Al4PAs2Sb in #160
functional: PBEsol
remark: doubtful
mean electronic relative permittivity: 10.03
long-wavelength refractive index (mean over directions): 3.167

ScInO in #166
functional: SevenNet-0 (machine-learned potential)
remark: doubtful: it relaxed to a cell whose proportions differ from the given one's by over 8%; without LO-TO splitting
top optical phonon: 466 cm-1